r²SCAN run on HfThN2Se [P2_1/m, No. 11] finished: DOS effective mass md* of the conduction band = 2.2 m0, effective density of states in the conduction band at room temperature = 8.1e+19 per cm³, ΔE to next CB = 0.00 eV, mh* = 0.82 m0, hole DOS mass mdh = 0.87 m0, 300 K effective density of valence-band states NV = 2e+19 per cm³
r²SCAN run on PaBa2N3 [C2/m, No. 12] finished: DOS effective mass md* of the conduction band = 2.2 m0, effective density of states in the conduction band at room temperature = 8.1e+19 per cm³, ΔE to next CB = 0.63 eV, mh* = 0.80 m0, hole DOS mass mdh = 3.0 m0, 300 K effective density of valence-band states NV = 1.3e+20 per cm³
r2SCAN+U run on Ba2NpMoO6 [I4/m] finished: DOS effective mass md* of the conduction band = 8.9 m0, effective density of states in the conduction band at room temperature = 6.6e+20 per cm³, E(next same-spin CB) − E(lowest CB) = 0.12 eV, mh* = 7.8 m0, hole DOS mass mdh = 5.7 m0, 300 K effective density of valence-band states NV = 3.4e+20 per cm³
r²SCAN run on Bi4Ni4Ti3 [I-42m, No. 121] finished: DOS effective mass md* of the conduction band = 2.4 m0, effective density of states in the conduction band at room temperature = 9.5e+19 per cm³, ΔE to next CB = 0.00 eV, mh* = 0.94 m0, hole DOS mass mdh = 2.5 m0, 300 K effective density of valence-band states NV = 1e+20 per cm³
r²SCAN run on Ca2Ti7O16 [R-3] finished: DOS effective mass md* of the conduction band = 16 m0, effective density of states in the conduction band at room temperature = 1.6e+21 per cm³, ΔE to next CB = 0.00 eV, mh* = 3.7 m0, hole DOS mass mdh = 4.0 m0, 300 K effective density of valence-band states NV = 2e+20 per cm³
r²SCAN run on VPaTlO5 [C2/c, No. 15] finished: DOS effective mass md* of the conduction band = 11 m0, effective density of states in the conduction band at room temperature = 9.5e+20 per cm³, E(next same-spin CB) − E(lowest CB) = 0.00 eV, exchange splitting between the conduction band minima of the two spin channels = 0.45 eV, mh* = 4.0 m0, hole DOS mass mdh = 2.2 m0
r2SCAN+U run on UCs3F8 [P6_3mc, No. 186] finished: DOS effective mass md* of the conduction band = 30 m0, effective density of states in the conduction band at room temperature = 4e+21 per cm³, E(next same-spin CB) − E(lowest CB) = 0.00 eV, exchange splitting between the conduction band minima of the two spin channels = 0.29 eV, hole DOS mass mdh = 20 m0, 300 K effective density of valence-band states NV = 2.2e+21 per cm³
r2SCAN+rVV10 run on CeCs2S3 [Cmcm, No. 63] finished: DOS effective mass md* of the conduction band = 49 m0, effective density of states in the conduction band at room temperature = 8.6e+21 per cm³, ΔE to next CB = 0.00 eV, mh* = 2.0 m0, hole DOS mass mdh = 2.7 m0, 300 K effective density of valence-band states NV = 1.1e+20 per cm³
r2SCAN+rVV10 run on ordered Hg0.25Cd0.75Te [I-42m, No. 121] finished: DOS effective mass md* of the conduction band = 0.067 m0, effective density of states in the conduction band at room temperature = 4.3e+17 per cm³, ΔE to next CB = 1.85 eV, mh* = 0.55 m0, hole DOS mass mdh = 1.5 m0, 300 K effective density of valence-band states NV = 4.7e+19 per cm³
r²SCAN run on RuRbFr2F6 [Fm-3m, No. 225] finished: DOS effective mass md* of the conduction band = 6.1 m0, effective density of states in the conduction band at room temperature = 3.8e+20 per cm³, E(next same-spin CB) − E(lowest CB) = 1.72 eV, exchange splitting between the conduction band minima of the two spin channels = 1.59 eV, mh* = 37 m0, hole DOS mass mdh = 25 m0
r2SCAN+U run on MoMnF6 [P-1, No. 2] finished: DOS effective mass md* of the conduction band = 19 m0, effective density of states in the conduction band at room temperature = 2.1e+21 per cm³, E(next same-spin CB) − E(lowest CB) = 1.04 eV, mh* = 6.0 m0, hole DOS mass mdh = 11 m0, 300 K effective density of valence-band states NV = 8.7e+20 per cm³
r2SCAN+U run on Fe4CaRaO8 [P-31m, No. 162] finished: DOS effective mass md* of the conduction band = 31 m0, effective density of states in the conduction band at room temperature = 4.4e+21 per cm³, E(next same-spin CB) − E(lowest CB) = 0.00 eV, mh* = 4.3 m0, hole DOS mass mdh = 7.6 m0, 300 K effective density of valence-band states NV = 5.3e+20 per cm³
r2SCAN+rVV10 run on NaCs2As7 [P2_1/c, No. 14] finished: DOS effective mass md* of the conduction band = 1.6 m0, effective density of states in the conduction band at room temperature = 5.1e+19 per cm³, ΔE to next CB = 0.01 eV, mh* = 1.3 m0, hole DOS mass mdh = 1.2 m0, 300 K effective density of valence-band states NV = 3.3e+19 per cm³
r2SCAN+rVV10 run on Ca3GeBr8 [R-3m] finished: DOS effective mass md* of the conduction band = 0.78 m0, effective density of states in the conduction band at room temperature = 1.7e+19 per cm³, ΔE to next CB = 0.78 eV, mh* = 1.8 m0, hole DOS mass mdh = 6.6 m0, 300 K effective density of valence-band states NV = 4.3e+20 per cm³
r2SCAN+rVV10 run on HgAc2O2S2 [P-3m1, No. 164] finished: DOS effective mass md* of the conduction band = 0.49 m0, effective density of states in the conduction band at room temperature = 8.6e+18 per cm³, ΔE to next CB = 2.21 eV, mh* = 1.9 m0, hole DOS mass mdh = 3.6 m0, 300 K effective density of valence-band states NV = 1.7e+20 per cm³
r2SCAN+rVV10 run on Rb3SbSe3 [P2_13, No. 198] finished: DOS effective mass md* of the conduction band = 14 m0, effective density of states in the conduction band at room temperature = 1.3e+21 per cm³, ΔE to next CB = 0.00 eV, mh* = 11 m0, hole DOS mass mdh = 14 m0, 300 K effective density of valence-band states NV = 1.3e+21 per cm³